Q: What does PET-OMAD-S (machine-learned potential) give for Zr₄AuP (space group P4/mcc)?
A: The elastic stiffness coefficient c44 is 57.41 GPa.

Q: What does GGA-PBE give for a (100) thin film of VO₂ (vanadium(IV) oxide) (thickness ~11 Å, Se replacing the outermost O atoms)?
A: The work function is 4.89 eV.